Simulation summary

compound, space group, case, theory, remark, result
(100)-oriented monoclinic C6HfNb3Ti2 surface, "C2/m, No. 12", 13.3 Å film, AM05, -, electronic DOS in a window of about ±0.2 eV centered on the Fermi energy 0.359 states/eV per atom
(010)-oriented orthorhombic CoNiSi2 surface, "Pmc2_1, No. 26", 11.5 Å film, DFT (LDA), -, electronic DOS in a window of about ±0.2 eV centered on the Fermi energy 0.488 states/eV per atom
monoclinic MoSi6W2, "C2/m, No. 12", -, WC, -, electronic DOS in a window of about ±0.2 eV centered on the Fermi energy 0.088 states/eV per atom
HgSr, -, "(110)-oriented slab, about 8 Å thick, with Lu for the outermost Sr", DFT-PBE, doubtful, electronic DOS in a window of about ±0.2 eV centered on the Fermi energy 0.931 states/eV per atom
trigonal Al2GeI2Pb, "P3m1, No. 156", "free-standing 2D crystal, 1 layer", DFT (LDA), -, electronic DOS in a window of about ±0.2 eV centered on the Fermi energy 0.315 states/eV per atom
tetragonal Ni2S2Tl, "I4/mmm, No. 139", -, DFT-PBEsol, -, electronic DOS in a window of about ±0.2 eV centered on the Fermi energy 0.880 states/eV per atom
(100)-oriented tetragonal NbO4W surface, "I-4m2, No. 119", 8.0 Å film, DFT-PBE, -, electronic DOS in a window of about ±0.2 eV centered on the Fermi energy 0.255 states/eV per atom
(010)-oriented monoclinic As2BaNi2 surface, "C2/m, No. 12", 8.4 Å film, DFT-PBE, -, electronic DOS in a window of about ±0.2 eV centered on the Fermi energy 0.721 states/eV per atom
hexagonal B2Hf, -, -, optB88-vdW, -, electronic DOS in a window of about ±0.2 eV centered on the Fermi energy 0.097 states/eV per atom
(100)-oriented tetragonal GeNbSb surface, "P4/nmm, No. 129", 7.4 Å film, DFT-PBEsol, -, electronic DOS in a window of about ±0.2 eV centered on the Fermi energy 0.803 states/eV per atom
fcc Pd, -, -, DFT-PBE, -, electronic DOS in a window of about ±0.2 eV centered on the Fermi energy 2.107 states/eV per atom; Fermi velocity averaged over the Fermi surface 2.929 10⁵ m/s
(010)-oriented orthorhombic GeMoSi3W surface, "Amm2, No. 38", 4.6 Å film, DFT-PBE, -, electronic DOS in a window of about ±0.2 eV centered on the Fermi energy 0.712 states/eV per atom
(001)-oriented rutile MoO2 surface, -, 4.0 Å film, revPBE, -, electronic DOS in a window of about ±0.2 eV centered on the Fermi energy 0.271 states/eV per atom
(11-20)-oriented trigonal CGe2Si surface, "P3m1, No. 156", 3.6 Å film, DFT-PBEsol, -, electronic DOS in a window of about ±0.2 eV centered on the Fermi energy 0.125 states/eV per atom
(001)-oriented monoclinic Bi2In2Ni3 surface, "C2/m, No. 12", 10.5 Å film, DFT-r2SCAN, -, electronic DOS in a window of about ±0.2 eV centered on the Fermi energy 0.458 states/eV per atom
(001)-oriented tetragonal CuTi2 surface, "I4/mmm, No. 139", 10.6 Å film, DFT-PBEsol, -, electronic DOS in a window of about ±0.2 eV centered on the Fermi energy 1.765 states/eV per atom
orthorhombic HfSi6Ta2, "C222, No. 21", -, DFT-PBEsol, -, electronic DOS in a window of about ±0.2 eV centered on the Fermi energy 0.210 states/eV per atom
tetragonal ordered Zr0.5Ti0.5N, "P4/mmm, No. 123", -, DFT-PBE, -, electronic DOS in a window of about ±0.2 eV centered on the Fermi energy 0.428 states/eV per atom; Fermi velocity averaged over the Fermi surface 7.138 10⁵ m/s
tetragonal CuO2Sn, "P4mm, No. 99", -, rev-vdW-DF2, -, electronic DOS in a window of about ±0.2 eV centered on the Fermi energy 0.432 states/eV per atom; Fermi velocity averaged over the Fermi surface 3.287 10⁵ m/s
(100)-oriented C54-Si2Ti surface, -, 6.0 Å film, DFT-PBE, -, electronic DOS in a window of about ±0.2 eV centered on the Fermi energy 0.702 states/eV per atom
HSn3, -, free-standing 2D crystal, DFT-PBEsol, doubtful, electronic DOS in a window of about ±0.2 eV centered on the Fermi energy 0.016 states/eV per atom
4H-Ag, "P6_3/mmc, No. 194", -, PBE+D2, -, electronic DOS in a window of about ±0.2 eV centered on the Fermi energy 0.272 states/eV per atom; Fermi velocity averaged over the Fermi surface 13.59 10⁵ m/s
TaNbTc2, -, "(110) film, about 9 Å thick, with Hf for the outermost Ta", rev-vdW-DF2, doubtful, electronic DOS in a window of about ±0.2 eV centered on the Fermi energy 0.894 states/eV per atom
(100)-oriented anti-ThCr2Si2-type BiLa2O2 surface, -, 6.1 Å film, DFT-r2SCAN, doubtful, electronic DOS in a window of about ±0.2 eV centered on the Fermi energy 0.220 states/eV per atom